Calculated properties

Cu (copper) in Fm3̄m, pair of substitutional manganese (replacing copper) and interstitial nitrogen atoms, supercell of 108 sites, pair distance 4.05 Å, 1 shared host neighbour, N with 6 neighbouring Cu by r2SCAN (remark: not checked against measurements) => binding energy Eb (positive values indicate an attractive interaction) 0.008 eV
beryllium–nickel neutral-atom pair in isolation, most stable electronic state found within the spin-unrestricted approach by scalar-relativistic r2SCAN => Nα − Nβ at R = 1.4 Å 0.00, Nα − Nβ at R = 1.5 Å 0.00, Nα − Nβ at R = 1.6 Å 0.00